Computed values

Crystal, Symmetry, Case, Theory, Remark, Result
(100)-oriented O3 Re1 Sr1 surface, "C2/m, monoclinic", 12.3 Å film, DFT-LDA, -, E_vac − E_VBM 3.5 eV
Se4TeO, C2, -, HSE06 hybrid DFT, -, median optical excitation energy 3.502 eV
Ta4Nb5Rh, P4/mmm, -, HISS, -, density of states N(E) averaged over approximately EF ± 0.2 eV 0.896 states/eV per atom
Ir4 Mo1 Ni2 W5, "Cm, monoclinic", -, r2SCAN meta-GGA, -, mean atomic volume 14 A^3/atom
(10-10)-oriented Au6 Ba2 Ge3 surface, "P-62m, hexagonal", 13.6 Å film, HSE06 hybrid DFT, -, work function φ 3.1 eV
fluorite-type NiSi2, -, "neutral vacancy on the Ni sublattice, 24-atom cell", MS2, -, density of states N(E) averaged over approximately EF ± 0.4 eV 0.262 states/eV per atom
(100)-oriented Co1 Ir4 Ru4 surface, "I4/mmm, tetragonal", 8.0 Å film, r2SCAN meta-GGA, -, density of states N(E) averaged over approximately EF ± 0.2 eV 1.145 states/eV per atom; spin polarization P close to the Fermi level -10.51 %; maximum local spin moment 1.785 μB
La4Al3GaO12, P-1, -, r2SCAN meta-GGA, doubtful: the cell and its end members may not have kept one structure, ΔE_mix vs. Pnma LaGaO3 and Pnma LaAlO3 4.051 meV/atom
Cr2 Mo1 N4 V1, "P-6m2, hexagonal", "Al-for-Cr substitution, 25% Al", HSE06 hybrid DFT, -, density of states N(E) averaged over approximately EF ± 0.4 eV 0.261 states/eV per atom
Co5 Nb4 Sb5, "I-4, tetragonal", "neutral antisite Sb on the Co sublattice (8-fold site), 28-atom cell", HSE06 hybrid DFT, -, calculated largest Eg near the Fermi energy 0.491 eV; calculated gap between the highest occupied and lowest unoccupied levels 0.147 eV
O6 Ru1 Sc1 Sr2, "C2/m, monoclinic", "neutral vacancy on the O sublattice (5-fold site), 30-atom cell, from the pure elements", r2SCAN meta-GGA, not the ground state, formation energy E_f 4.0 eV
Pd3AuZn4, P4/mmm, "(110) surface, 10.2 Å film", r²SCAN+SOC, -, calculated bandgap energy 0.0 eV
C1 Si2 Sn1, "Fmm2, orthorhombic", -, r²SCAN+SOC, doubtful: it includes the strain energy of another functional's geometry, formation energy 0.4 eV atom⁻¹
Au2CuSn, R3m, "Li substituting for Au (10-fold site), 1 in 16", PET-MAD-S 1.6 (machine-learned potential), -, substitution energy E_sub -0.5 eV
(11-20)-oriented K1 P3 Zn4 surface, "R-3m, rhombohedral", 10.0 Å film, r2SCAN meta-GGA, -, E_vac − E_VBM 4.3 eV
Nb3AlC2N2, P3m1, "neutral N vacancy (next to 3 Al and 1 Nb), 32-atom cell, from the pure elements", r2SCAN meta-GGA, -, formation energy E_f 4.1 eV
(110)-oriented Co1 Cr2 Te4 surface, "C2/m, monoclinic", 11.2 Å film, DFT (PBEsol), -, net magnetization 0.9 μB per atom
Rh1 Sr1 Zn1, "P4/nmm, tetragonal", -, r2SCAN meta-GGA, -, formation energy -0.4 eV atom⁻¹
Ba4Sr2Ca3, C2/m, "(100) surface, 9.4 Å film", HSE06 hybrid DFT, -, calculated bandgap energy 0.0 eV
Au3CuGa2, Pmmn, "(001) surface, 10.8 Å film", GAM, -, work function φ 4.3 eV
B2 O6 Pt1 Sr1, "R-3, rhombohedral", "Ge-for-B substitution, 1 in 8", HSE06 hybrid DFT, -, calculated largest Eg near the Fermi energy 1.914 eV; calculated gap between the highest occupied and lowest unoccupied levels 1.473 eV; total spin moment per cell 1 μB; maximum local spin moment 0.643 μB
Fe1 Ta6 V1, "I4/mmm, tetragonal", -, DFT (PBEsol), without LO-TO splitting, ω_max(Γ) 265 1/cm
Al5Ga3As6Sb2, Cm, -, MACE-MPA-0 (machine-learned potential), -, mean atomic volume 25 A^3/atom
Y3GaN, Cmcm, "neutral Y vacancy (14-fold site), 30-atom cell", r2SCAN meta-GGA, -, density of states N(E) averaged over approximately EF ± 0.4 eV 0.607 states/eV per atom